Simulation summary

Si(100)-(2×1), with one OH and one H on each dimer, and every OH on the same side of the row, surface Si atom (bonded to 4 Si; 2.8 Å below the surface's top heavy atom; one of 8 alike)
functional: HSE06 ΔSCF on r²SCAN+rVV10 geometries
Si 2p3/2 XPS binding energy on the vacuum scale with single-line experimental calibration: 103.60 eV
ΔBE(Si 2p3/2) vs. the substrate peak: -0.08 eV

α-cristobalite SiO2 (101) with silanol number αOH = 4.9 nm⁻² (single silanols), Si atom (in C4H12N2Si; bonded to H and 2 N, and to O of the surface) of the adsorbed product of the step O-SiH(NMe2)2* + H → O-SiH(NMe2)(NMeCH2)* + H2 (earlier: SiH(NMe2)3 binds at O-H and loses NMe2 as HNMe2), adsorption density 0.61 nm⁻²
functional: HSE06 ΔSCF on r²SCAN+rVV10 geometries
remark: its lab check passed, but had no case like this; the product may have lower forms
Si 2p3/2 XPS peak position on a binding-energy scale zeroed at the adsorbate-free surface's vacuum level and calibrated with one measured line: 107.23 eV
ΔBE(Si 2p3/2) vs. the substrate peak: -1.46 eV